GGA-PBEsol run on VCr2O6 (space group P4_2/mnm) finished: largest on-site spin moment = 2.124 μB
GGA-PBEsol run on Na2ReI6, 2D form finished: largest on-site spin moment = 2.126 μB
BLYP run on half-Heusler MnPtSb (110), 6.6 Å thick film finished: largest on-site spin moment = 4.053 μB
r²SCAN run on barium tungstate (space group C2/c), N_O center, 1/16 substitution (remark: doubtful) finished: largest on-site spin moment = 0.536 μB
GGA-PBE run on zinc chromite (space group I4_1/amd) finished: largest on-site spin moment = 2.346 μB
HSE03 run on ilmenite-type nickel titanate (remark: not the ground state) finished: largest on-site spin moment = 1.686 μB [experimental value: ordered moment = 2.2 μB (trigonal, for Ni, 4.2 K)]
GGA-PBEsol run on NiCu2, (010) film, about 11 Å thick, with Ag for the outermost Cu (remark: doubtful) finished: largest on-site spin moment = 0.289 μB
PBEsol+U run on rutile-type nickel fluoride finished: largest on-site spin moment = 1.776 μB [experimental value: ordered moment = 2 μB (tetragonal, for Ni, 23 K)]